Computed values

| compound | case | theory | remark | result |
|---|---|---|---|---|
| Ta_Ni substitutional defect in the first atomic layer of the Ni-terminated δ-Ni2Si(100) surface | indexed with b < a < c | RPBE on rescaled rev-vdW-DF2 geometries | the same calculation in rev-vdW-DF2 missed its lab check on pure metals; the clean slab may be magnetic; run without spin, though it may be magnetic | E_f(Ta_Ni) vs. solid Ta and FM bulk Ni 1.53 eV |
| aqueous equilibrium [GeCl(OH)3] + Cl⁻ + H⁺ ⇌ [GeCl2(OH)2(H2O)] | - | PBE0-D3(BJ)/SMD//B3LYP-D4 with no outer waters and a literature proton hydration energy | not checked against measurements, and ωB97M-V/SMD's mean absolute error on binding constants is 8.1 log units | log K at 25 °C 1.6 |
| amorphous In-Ga-Zn-O (In:Ga:Zn = 3:1:1) | O atom (bonded to 2 In and 1 Ga at 1.86 to 2.08 Å), undefected host, quenched structure no. 1 | HSE06 on r2SCAN geometries | such values missed their lab check; a learned potential made the glass | ¹⁷O NMR quadrupolar coupling parameter C_Q 5.70 MHz |
| loss of Cl⁻ from gaseous SnCl3(NH2)⁻ to give SnCl2(NH2) | - | ωB97M-V//ωB97X-D3(BJ) | not checked against measurements | dissociation energy (T = 0 K) 2.05 eV |